Calculated properties

Ru(0001) surface with a monolayer of hydrogen adsorbed at fcc hollow sites, Si atom (in I3Si; bonded to 3 I, and to Ru of the surface) of reacted SiI4 (split into I3Si (on Ru) and I (on Ru)), adsorbed at a surface density of 0.99 × 10¹⁴ per cm² by r2SCAN ΔSCF on r2SCAN+rVV10 geometries (remark: not checked against measurements; other products may be lower) → ΔEB(Si 2p3/2) relative to Si bound to 4 I in SiI4(g), with the adsorbate-free work function φ added to the Fermi-referenced EB -2.94 eV, initial-state Si 2p3/2 CLS vs Si bonded to 4 I in SiI4(g), after adding Φ of the adsorbate-free surface -0.77 eV, core-hole relaxation component of the silicon 2p3/2 binding energy shift relative to Si bonded to 4 I in an isolated SiI4 molecule, vacuum-aligned by adding the work function of the adsorbate-free slab -2.17 eV
pristine (010) facet of Pnma NiSi (smallest lattice constant b), Si atom (bonded to O and 3 C) of intact adsorbed SiMe3(OMe), adsorbed at a surface density of 0.89 × 10¹⁴ per cm² by RPBE ΔSCF on r2SCAN+rVV10 geometries (remark: not checked against measurements; the thin slab distorts; the surface is metastable, as it has a lower form; the hole is probably overscreened in this small cell) → core-level Si 2p3/2 binding-energy shift (relative to Si bonded to O and 3 C in gaseous SiMe3(OMe), after adding the adsorbate-free surface's work function) 0.40 eV
bare MgO(100), Si atom (bonded to 3 Cl and Si, and to O of the surface) of intact adsorbed Si2Cl6, coverage 0.71 per nm² by HSE06 ΔSCF on r2SCAN+rVV10 geometries (remark: not checked against measurements; a bond of the surface opens) → Si 2p3/2 binding energy shift relative to Si bonded to 3 Cl and Si in gas-phase Si2Cl6 -2.06 eV
CoSi2(111) (bare, Si-Co-Si termination), Si atom (in SiH3; bonded to 3 H, and to Co of the surface) of reacted Si2H6 (split into SiH3 (on Co) and SiH3 (on Co and Si)), adsorbed at a surface density of 0.91 × 10¹⁴ per cm² by RPBE ΔSCF on r2SCAN+rVV10 geometries (remark: not checked against measurements; other products may be lower) → EB(Si 2p3/2) + Φ(adsorbate-free surface) − EB(Si 2p3/2, Si bonded to 3 H and Si in Si2H6 gas) -2.19 eV
amorphous Al2O3 with 7.2 OH per nm², Si atom (bonded to H and 3 Cl, and to O of the surface) of intact adsorbed SiHCl3, coverage 0.90 per nm² by PBEsol ΔSCF on r2SCAN+rVV10 geometries (remark: not checked against measurements; one small patch, and a learned potential made the glass; the surface is metastable, as it has a lower form; at best metastable, as a reacted form is lower; a bond of the surface opens) → shift in silicon 2p3/2 binding energy from that of silicon bonded to H and 3 Cl in SiHCl3 vapour -1.55 eV
clean (100) surface of TiN, Si atom (bonded to H and 3 Cl, and to N of the surface) of intact adsorbed SiHCl3, adsorbed at a surface density of 0.86 × 10¹⁴ per cm² by RPBE ΔSCF on r2SCAN+rVV10 geometries (remark: not checked against measurements; at best metastable, as a reacted form is lower) → vacuum-referenced Si 2p3/2 BE shift (WF of the adsorbate-free surface added) from Si coordinated to H and 3 Cl in SiHCl3 vapor -4.91 eV
amorphous SiO2 with a surface OH density of 4.1 nm⁻², Si atom (in a molecule with no bond to the surface; bonded to 2 H and 2 N) of intact adsorbed SiH2(NHtBu)2, adsorbed at a surface density of 0.69 × 10¹⁴ per cm² by PBEsol ΔSCF on r2SCAN+rVV10 geometries (remark: not checked against measurements; one small patch, and a learned potential made the glass; the surface is metastable, as it has a lower form) → core-level Si 2p3/2 binding-energy shift (relative to Si bonded to 2 H and 2 N in gaseous SiH2(NHtBu)2) 0.11 eV
(0001) face of beta-Si3N4 bearing 6.0 NH2 and 6.0 NH species per square nanometre, Si atom (in Cl2Si; bonded to 2 Cl, and to 2 N of the surface) of the adsorbed product of the step N-H* + N-SiCl3* → (N)2SiCl2* + HCl (earlier: SiCl4 binds at N-H and loses Cl as HCl), adsorbed at a surface density of 0.67 × 10¹⁴ per cm² by PBEsol ΔSCF on r2SCAN+rVV10 geometries (remark: not checked against measurements; the product may have lower forms) → Si 2p3/2 CLS relative to Si coordinated to 4 Cl in an isolated SiCl4 molecule -3.76 eV
distorted cubic TaN(100) without adsorbates, Si atom (in C3H10NSi; bonded to N and 3 C) of reacted SiMe3(NHSiMe3) (split into C3H10NSi (on Ta) and C3H9Si (on Ta)), adsorbed at a surface density of 0.65 × 10¹⁴ per cm² by RPBE ΔSCF on r2SCAN+rVV10 geometries (remark: not checked against measurements; the thin slab distorts; the surface is metastable, as it has a lower form; the slab is probably too thin, so it may be 0.4 eV off; other products may be lower) → core-level Si 2p3/2 binding-energy shift (relative to Si bonded to N and 3 C in gaseous SiMe3(NHSiMe3), after adding the adsorbate-free surface's work function) -1.54 eV
Ir(111)-(2×2)-O (θ = 1/4, fcc sites), Si atom (bonded to O and 3 Ir of the surface) of reacted SiH3 (split into Si (on Ir and O), OH (with O from the slab, with no bond to the surface) and 2 × H (on Ir)), adsorbed at a surface density of 0.98 × 10¹⁴ per cm² by RPBE ΔSCF on r2SCAN+rVV10 geometries (remark: not checked against measurements; other products may be lower) → ΔEB(Si 2p3/2) relative to Si bound to 4 H in SiH4(g), with the adsorbate-free work function φ added to the Fermi-referenced EB -1.21 eV
bare, unpassivated (-111) surface of the monoclinic polymorph of HfO2, Si atom (in C3H9Si; bonded to 3 C, and to O of the surface) of reacted SiMe3(NHSiMe3) (split into C3H9Si (on O) and C3H10NSi (on Hf)), adsorbed at a surface density of 0.76 × 10¹⁴ per cm² by r2SCAN ΔSCF on r2SCAN+rVV10 geometries (remark: not checked against measurements; other products may be lower) → core-level Si 2p3/2 binding-energy shift (relative to Si bonded to N and 3 C in gaseous SiMe3(NHSiMe3)) 0.26 eV, initial-state part of the Si 2p3/2 shift (relative to Si bonded to N and 3 C in gaseous SiMe3(NHSiMe3)) 1.20 eV, final-state (screening) part of the Si 2p3/2 shift (relative to Si bonded to N and 3 C in gaseous SiMe3(NHSiMe3)) -0.94 eV
O(2×1)/Mo(110) with threefold-hollow adsorption at θ_O = 0.5, Si atom (bonded to 3 H, and to 2 Mo of the surface) of intact adsorbed Si2H6, adsorbed at a surface density of 0.89 × 10¹⁴ per cm² by RPBE ΔSCF on r2SCAN+rVV10 geometries (remark: not checked against measurements; partly dissociated, with a bond stretched by over 18%) → EB(Si 2p3/2) + Φ(adsorbate-free surface) − EB(Si 2p3/2, Si bonded to 3 H and Si in Si2H6 gas) -2.20 eV